Ta2AlC [Cmcm] by HSE12s -> computed electronic band gap 0.00 eV; vs lab value: Ta2AlC (211 MAX phase, P63/mmc): band gap = 0 eV (a metal, no gap)
(100)-oriented tetragonal Rb2RuCl5Br surface [I4mm, tetragonal], film thickness 10.6 Å by HSE06 hybrid DFT -> net magnetization 0.22 Bohr magnetons per atom
(11-20)-oriented trigonal RbLiSnCl6 surface [P312, trigonal], film thickness 9.7 Å by DFT (PBEsol) -> EA 5.26 eV
monoclinic SrAg4In8 [C2/m, monoclinic], neutral In_Ag, 26-atom supercell by DFT (PBEsol) -> electronic density of states near the Fermi level (within about 0.4 eV) 0.344 states/eV per atom
(10-10)-oriented trigonal In2GaN3 surface [P-3m1, trigonal], film thickness 5.5 Å by DFT (PBEsol) -> surface energy 1.93 J/m2
tetragonal SrAu2Ga2 [P4/nmm, tetragonal] by optB88-vdW -> electronic density of states near the Fermi level (within about 0.4 eV) 0.445 states/eV per atom
KAg2VO4 [I-42m], (100) surface, 11.6 Å film by DFT-LDA -> EA 4.60 eV
tetragonal CaAu2GaAl [P4/nmm, tetragonal] by rev-vdW-DF2 -> electronic density of states near the Fermi level (within about 0.2 eV) 0.431 states/eV per atom
(10-11)-oriented rhombohedral Ti7Co6 surface [R-3m, rhombohedral], film thickness 12.5 Å by r2SCAN meta-GGA -> surface energy 2.70 J/m2
RbAgI2 [I-4m2], Te substituting for I, 1 in 18 by r2SCAN meta-GGA -> total spin moment per cell 1 Bohr magnetons, max. atomic spin moment ms 0.438 Bohr magnetons
(010)-oriented orthorhombic B5P2AsSb2 surface [Imm2, orthorhombic], film thickness 5.1 Å by r²SCAN+SOC (remark: doubtful: it includes the strain energy of another functional's geometry) -> surface energy 1.46 J/m2
hexagonal Y2TeSe [P63/mmc, hexagonal] by SG4 -> electronic density of states near the Fermi level (within about 0.4 eV) 0.372 states/eV per atom
tetragonal RhPtCu6 [P4/mmm, tetragonal], Pd_Rh, 1-in-4 replacement by HSE06 hybrid DFT -> electronic density of states near the Fermi level (within about 0.4 eV) 0.365 states/eV per atom
orthorhombic TaPd2 [Immm, orthorhombic], W_Pd, 1-in-18 replacement by r²SCAN+rVV10 (remark: doubtful: it includes the strain energy of another functional's geometry) -> ΔE_sub 2.38 eV
trigonal Pt2In3 [P-3m1, trigonal] by r²SCAN+SOC -> electronic density of states near the Fermi level (within about 0.4 eV) 0.230 states/eV per atom
tetragonal Ag4Zn5 [I4/mmm, tetragonal], In_Zn (next to 4 Ag and 8 Zn), 1-in-15 replacement by HSE06 hybrid DFT -> ΔE_sub 0.31 eV